With optB88-vdW, we obtain for ordered Ta0.2Nb1.8C (P3m1) a density of electronic states g(E) within roughly 0.4 eV on either side of the Fermi level of 0.491 states/eV per atom.
Calculations on a neutral O vacancy (site 2 of 4) in LiFeSiO4 (Pc) (28-atom cell) with r2SCAN meta-GGA yield a theoretical maximum bandgap in the neighbourhood of the Fermi energy of 0.865 eV and a theoretical gap between the highest occupied and lowest unoccupied levels of 0.691 eV.
Calculations on the In_{Te}^{0} defect in Bi2InPd7Te2 (I4/mmm) (24-atom cell, chemical potentials of the pure elements) with DFT-LDA (remark: doubtful: it includes the strain energy of another functional's geometry) yield an E_f of 0.0 eV.
With vdW-DF2, we obtain for Sc substituting for In in β-InSe (P63/mmc) (1 in 16) (remark: doubtful: it includes the strain energy of another functional's geometry) an energy of substitution of -2.1 eV.
Calculations on the Si_{Sb} defect (site 1 of 2) in B5P2AsSb2 (Imm2) (1 out of 10) with rev-vdW-DF2 yield a theoretical maximum bandgap in the neighbourhood of the Fermi energy of 0.531 eV and a theoretical gap between the highest occupied and lowest unoccupied levels of 0.000 eV.
Calculations on HfLi2Br6 (P-31m) with DFT-LDA (remark: doubtful) yield a hole effective mass (harmonic mean over directions) of 0.991 m₀.
Calculations on the V_{As}^{0} defect in La6P3As2Bi (P-1) (36-atom cell, chemical potentials of the pure elements) with r2SCAN meta-GGA yield an E_f of 3.3 eV.
Calculations on Y4LaSe5 (R-3m) with r2SCAN meta-GGA yield a density of electronic states g(E) within roughly 0.2 eV on either side of the Fermi level of 0.515 states/eV per atom.
Calculations on the Zn_{Cu} defect (site 3 of 3) in Cu6Pd (R-3m) (1 out of 24) with HSE06 hybrid DFT yield a density of electronic states g(E) within roughly 0.4 eV on either side of the Fermi level of 0.227 states/eV per atom.
With r2SCAN meta-GGA, we obtain for NiVGe (P2_1/m) a density of electronic states g(E) within roughly 0.2 eV on either side of the Fermi level of 0.564 states/eV per atom.
With DFT (PBEsol), we obtain for Mg3Sc2Au2Zn (P-4m2) a density of electronic states g(E) within roughly 0.4 eV on either side of the Fermi level of 0.494 states/eV per atom.
Calculations on the (100) face of CdBaAsF (P4/nmm) (13.1 Å thick film) with HSE06 hybrid DFT yield a theoretical minimum direct energy gap of 1.667 eV.